CsKSb₂SSe₃ (P1, no. 1) | LAK | energy of mixing from K2Sb2SSe3 and Cs2Sb2SSe3 in the P1 structure 24.26 meV/atom